formula & space group & case & theory & remark & lattice strain perpendicular to the (001) planes [%] \\
\hline
ordered In$_{0.75}$Ga$_{0.25}$As & No. 139 & ε$_{biax}$ = +0.8% in the (001) plane & r2SCAN & - & -0.325 \\
AgCuPS4 & I-4 & +1.5% biaxial strain in the (001) plane & r2SCAN & - & -2.307 \\
Ag$_6$GeO$_8$S & No. 141 & ε$_{biax}$ = -1% in the (001) plane & r2SCAN & - & 1.314 \\
tetragonal YMnFeGe2 & No. 119 & +1.5% (001) biaxial strain & PBEsol & - & -1.489 \\
Ba2Cu2AsSbF2 & P4mm & +1.2% biaxial strain in the (001) plane & r2SCAN & - & -1.694 \\
BaCu$_2$GeSn & No. 107 & ε$_{biax}$ = -1.2% in the (001) plane & r2SCAN & - & 1.311 \\
Ag4Al3 & I4mm & +1.2% biaxial strain in the (001) plane & r2SCAN & - & -1.817 \\
As$_2$Cr$_3$O$_2$Pb$_2$ & No. 119 & ε$_{biax}$ = -3% in the (001) plane & PBEsol & - & 8.325 \\
NiP$_2$U & No. 129 & ε$_{biax}$ = +1% in the (001) plane & PBEsol & - & -1.244 \\
PrMo2Si2C & P4/mmm & -1.5% biaxial strain in the (001) plane & r2SCAN & - & 0.912 \\
TaNbCo4Mo2 & P-4m2 & +1.5% biaxial strain in the (001) plane & r2SCAN & - & -2.022 \\
Co$_3$Cr & No. 139 & ε$_{biax}$ = -0.5% in the (001) plane & PBEsol & doubtful & 0.491 \\
RuCoSi & P4/nmm & -3% biaxial strain in the (001) plane & PBEsol & - & 2.770 \\
AlLu$_3$Ru$_2$ & No. 123 & ε$_{biax}$ = -3.6% in the (001) plane & r2SCAN & - & 4.292 \\
NbMo8 & I4/mmm & -1% biaxial strain in the (001) plane & r2SCAN & - & 0.671 \\
CoMn$_4$Ni$_4$Pt & No. 83 & ε$_{biax}$ = +1% in the (001) plane & PBEsol & not the ground state & -1.022 \\
F$_5$In$_2$Pd & No. 123 & ε$_{biax}$ = +1% in the (001) plane & r2SCAN & - & -0.276 \\